Simulation summary

## Sr₃Mg₂Ag₂As₄ (P3̄m1, #164)
BLYP results
calculated band gap: 0.26 eV

## CeSi₂ (I4₁/amd, #141)
GGA-PBEsol results
average volume per atom: 19.2 Å³/atom